First-principles data

With r²SCAN, we obtain for InCuPdBa (R3m) an avg. Bader charge (Ba) of 1.24 e, an avg. Bader charge (Pd) of -0.94 e, an avg. Bader charge (Cu) of -0.35 e and an avg. Bader charge (In) of 0.05 e.

Calculations on Na4VO5H (Pnma) with r²SCAN yield an avg. Bader charge (Na) of 0.88 e, an avg. Bader charge (V) of 2.21 e, an avg. Bader charge (O) of -1.25 e and an avg. Bader charge (H) of 0.51 e.

Calculations on CuFe4Hf (F-43m) with r²SCAN yield an avg. Bader charge (Hf) of 1.53 e, an avg. Bader charge (Fe) of -0.31 e and an avg. Bader charge (Cu) of -0.28 e.

Calculations on GaCo5Y2B2 (P4/mbm) with r²SCAN yield an avg. Bader charge (Y) of 1.52 e, an avg. Bader charge (Co) of -0.34 e, an avg. Bader charge (Ga) of -0.07 e and an avg. Bader charge (B) of -0.63 e.

Calculations on AlCuNi3Y (P2/m) with r²SCAN yield an avg. Bader charge (Y) of 1.71 e, an avg. Bader charge (Ni) of -0.90 e, an avg. Bader charge (Cu) of -0.66 e and an avg. Bader charge (Al) of 1.65 e.

With r²SCAN, we obtain for ordered Mg2.5Zn0.5Pd2 (P4/mmm) an avg. Bader charge (Mg) of 1.58 e, an avg. Bader charge (Pd) of -1.66 e and an avg. Bader charge (Zn) of -1.24 e.

With r²SCAN, we obtain for Eu2H3I (P-3m1) an avg. Bader charge (Eu) of 1.42 e, an avg. Bader charge (H) of -0.69 e and an avg. Bader charge (I) of -0.76 e.

Calculations on GaRuNiHf (F-43m) with r²SCAN yield an avg. Bader charge (Hf) of 1.58 e, an avg. Bader charge (Ni) of -0.53 e, an avg. Bader charge (Ru) of -1.20 e and an avg. Bader charge (Ga) of 0.15 e.

Calculations on ordered CaTe0.5Se0.5 (P4/mmm) with r²SCAN+rVV10 yield an avg. Bader charge (Ca) of 1.49 e, an avg. Bader charge (Te) of -1.46 e and an avg. Bader charge (Se) of -1.52 e.

Calculations on ZnCuPtRh (F-43m) with r²SCAN yield an avg. Bader charge (Rh) of -0.22 e, an avg. Bader charge (Pt) of -0.68 e, an avg. Bader charge (Cu) of 0.31 e and an avg. Bader charge (Zn) of 0.59 e.

With r²SCAN, we obtain for Zn4Mg8Sr (I4/mmm) an avg. Bader charge (Sr) of 1.21 e, an avg. Bader charge (Mg) of 1.13 e and an avg. Bader charge (Zn) of -2.36 e.

Calculations on alpha-molybdenum(II) chloride with r²SCAN+U+rVV10 yield an avg. Bader charge (Mo) of 1.13 e and an avg. Bader charge (Cl) of -0.56 e.

With r²SCAN, we obtain for Ba2Co2Ge2N (P-1) an avg. Bader charge (Ba) of 1.25 e, an avg. Bader charge (Co) of 0.02 e, an avg. Bader charge (Ge) of -0.62 e and an avg. Bader charge (N) of -1.30 e.

Calculations on BiSr5P2 (I4/mcm) with r²SCAN+rVV10 yield an avg. Bader charge (Sr) of 1.31 e, an avg. Bader charge (Bi) of -2.08 e and an avg. Bader charge (P) of -2.05 e.

With r²SCAN, we obtain for Mn6ScP4 (P-6m2) an avg. Bader charge (Sc) of 1.61 e, an avg. Bader charge (Mn) of 0.58 e and an avg. Bader charge (P) of -1.27 e.

With r²SCAN+rVV10, we obtain for HfGa2BaCl8 (P2/m) an avg. Bader charge (Ba) of 1.64 e, an avg. Bader charge (Ga) of 0.76 e, an avg. Bader charge (Hf) of 2.48 e and an avg. Bader charge (Cl) of -0.71 e.

Calculations on C17H16N2O (P1) with r²SCAN+rVV10 yield an avg. Bader charge (C) of 0.11 e, an avg. Bader charge (H) of 0.11 e, an avg. Bader charge (O) of -1.16 e and an avg. Bader charge (N) of -1.19 e.

With r²SCAN+rVV10, we obtain for In2PbTe2Se2 (Cccm) an avg. Bader charge (Pb) of 0.96 e, an avg. Bader charge (In) of 0.98 e, an avg. Bader charge (Te) of -0.62 e and an avg. Bader charge (Se) of -0.84 e.

With r²SCAN, we obtain for Al10Si2O19 (Cmc21) an avg. Bader charge (Al) of 2.58 e, an avg. Bader charge (Si) of 3.32 e and an avg. Bader charge (O) of -1.71 e.

With r²SCAN, we obtain for Ga8Ba3 (Immm) an avg. Bader charge (Ba) of 1.22 e and an avg. Bader charge (Ga) of -0.46 e.

Calculations on In14Mg20Ba3 (Pm-3m) with r²SCAN yield an avg. Bader charge (Ba) of 1.15 e, an avg. Bader charge (Mg) of 1.33 e and an avg. Bader charge (In) of -2.14 e.

With r²SCAN, we obtain for Cu6TaNbS8 (P-4m2) an avg. Bader charge (Cu) of 0.48 e, an avg. Bader charge (Ta) of 1.86 e, an avg. Bader charge (Nb) of 1.72 e and an avg. Bader charge (S) of -0.81 e.

Calculations on W3CrO12 (P1) with r²SCAN yield an avg. Bader charge (Cr) of 2.28 e, an avg. Bader charge (W) of 3.15 e and an avg. Bader charge (O) of -0.98 e.

Calculations on Cu2BaSe2 (Pnma) with r²SCAN yield an avg. Bader charge (Ba) of 1.39 e, an avg. Bader charge (Cu) of 0.31 e and an avg. Bader charge (Se) of -1.01 e.